DFT results

## BaCuAuP4 (Fdd2)
LDA results
remark: doubtful: it includes the strain energy of another functional's geometry
mixing energy relative to BaAu2P4 and BaCu2P4 in the Fddd structure: -1.100 meV/atom